At the r2SCAN level, Hf$_2$Fe$_2$CoRhAl$_2$ [P$\bar{4}$m2, no. 115] shows an atomisation energy per atom including spin-orbit effects of 5.31 eV/atom. According to r2SCAN+rVV10, K2HgPt(CN)6·2H2O [P21/c] has a number of electrons in occupied 2p states per C atom of 2.6, a centroid of the occupied C 2p PDOS (E$_{VBM}$ = 0) of -2.99 eV, a number of electrons in occupied 2p states per O atom of 5.0, a centroid of the occupied O 2p PDOS (E$_{VBM}$ = 0) of -2.98 eV, a number of electrons in occupied 2p states per N atom of 3.6 and a centroid of the occupied N 2p PDOS (E$_{VBM}$ = 0) of -2.26 eV. At the r2SCAN level, Ta$_4$Nb$_5$Rh [P4/mmm, no. 123] shows a density of states at the Fermi level of 1.09 per eV per atom. According to r2SCAN+U, jarosite-type NaV$_3$(SO$_4$)$_2$(OH)$_6$ has a m$_h$* (ab plane) of 5.5 m_e.